DFT results

At the r2SCAN meta-GGA level, La2Ag3AuSn4 (P-4m2) shows a 5d orbital population per La atom (occupied states) of 2.1, a centroid of the occupied La 5d PDOS (E$_{F}$ = 0) of -2.13 eV, a 4f orbital population per La atom (occupied states) of 0.2, a centroid of the occupied La 4f PDOS (E$_{F}$ = 0) of -1.40 eV, a 4d orbital population per Ag atom (occupied states) of 9.7 and a centroid of the occupied Ag 4d PDOS (E$_{F}$ = 0) of -5.41 eV.
According to r2SCAN meta-GGA, Al$_{9}$Rh$_{3}$La$_{2}$ (C2/c, no. 15) has a 5d orbital population per La atom (occupied states) of 2.6, a centroid of the occupied La 5d PDOS (E$_{F}$ = 0) of -2.25 eV, a 4f orbital population per La atom (occupied states) of 0.2, a centroid of the occupied La 4f PDOS (E$_{F}$ = 0) of -1.69 eV, a 4d orbital population per Rh atom (occupied states) of 8.4 and a centroid of the occupied Rh 4d PDOS (E$_{F}$ = 0) of -2.72 eV.
According to r2SCAN meta-GGA, In$_{2}$NiBa$_{6}$ (P2$_{1}$/c, no. 14) has a net magnetic moment μ of 0.22 μB/atom.
At the r2SCAN meta-GGA level, RhCaSi$_{4}$ (C2/m, no. 12) shows a mean atoms-in-molecules (AIM) basin volume for Ca of 13.2 Å³, a mean atoms-in-molecules (AIM) basin volume for Rh of 22.7 Å³ and a mean atoms-in-molecules (AIM) basin volume for Si of 17.7 Å³.